[MACE-MPA-0 (machine-learned potential)] AlNi2V in Fm-3m, (110) surface plane, thickness t = 4.1 Å: surface energy γ = 1.75 J/m^2
[DD-r2SCANH] C3HfSi2 in Imm2: calculated width of the largest electronic gap close to EF = 1.304 eV, calculated electronic gap between occupied and empty levels = 1.304 eV
[rMS-RPBEl] CaGa2Pt2 in P4/nmm, Pt_Ca⁰ center, supercell size: 30 atoms, reference: pure elements (remark: doubtful: it includes the strain energy of another functional's geometry): formation energy E_f = 3.02 eV
[DFT (PBEsol)] LiMnNaS2 in P1, V_Li⁰ center, periodic cell with 30 atoms (remark: doubtful: it relaxed to a cell whose proportions differ from the given one's by over 8%): net μ_spin per cell = 0.598 μB, highest spin magnetic moment among all atomic sites = 3.888 μB
[HSE06 hybrid DFT] Co5Pt6W in Cmmm, (010) surface plane, thickness t = 11.3 Å (remark: doubtful: it includes the strain energy of another functional's geometry): surface energy γ = 2.04 J/m^2
[HSE06 hybrid DFT] CdSn4Te5 in I4/m, (100) surface plane, thickness t = 9.8 Å: E_vac − E_VBM = 4.28 eV
[TM] C5Hf4Nb in C2/m, V_C⁰ center (site 1 of 3), periodic cell with 30 atoms: density of states N(E) averaged over approximately EF ± 0.4 eV = 0.225 states/eV per atom
[DFT (PBEsol)] BaAg10Zn2 in P-1, neutral Zn-on-Ag antisite (site 1 of 6), 26-atom cell: density of states N(E) averaged over approximately EF ± 0.4 eV = 0.328 states/eV per atom
[DFT-LDA] Cl2INa in P6_3/mmc, (10-10) surface plane, thickness t = 7.6 Å (remark: doubtful: it includes the strain energy of another functional's geometry): surface energy γ = 0.17 J/m^2
[PET-MAD-S 1.6 (machine-learned potential)] La3S8Y5 in R-3m, Se_S center (next to 2 La and 4 Y), substitution level 1/16: substitutional energy = 0.52 eV
[PET-OMat-S (machine-learned potential)] AcSCl in F-43m, (110) surface, 22.1 Å film: surface energy γ = 0.41 J/m^2
[r2SCAN meta-GGA] Co2FeGe2 in Pmma: ΔHf = -0.07 eV/atom
[r2SCAN meta-GGA] inverse perovskite Ca3NTl, Cd_Ca center, substitution level 1/24 (remark: doubtful): substitutional energy = 1.39 eV
[DFT (PBEsol)] ordered SrSi0.25Ge0.75 in Pmm2, Pb_Ge center (site 3 of 3), substitution level 1/12: density of states N(E) averaged over approximately EF ± 0.4 eV = 0.433 states/eV per atom
[r2SCAN meta-GGA] Bi2GaHf6 in P-62m, O_i⁰ center, periodic cell with 27 atoms: density of states N(E) averaged over approximately EF ± 0.4 eV = 0.383 states/eV per atom
[PBEsol+DMFT] CHfMoN in P31m, Cr_Mo center (6-fold site), 11.1% Cr doping: largest long-lived d-shell local moment in the paramagnetic state = 0.369 μB, maximum equal-time d-shell moment = 1.939 μB